Simulation summary

r2SCAN on HSE06 geometries gives Ga on Si's site next to interstitial Fe in diamond cubic Si (space group Fd-3m) (charge 0, spin 3/2, about C3v symmetry) a total spin population on the Fe atoms of 2.63 electrons, a total spin population on the Ga atoms of 0.04 electrons and a total spin population on the Si atoms of 0.33 electrons.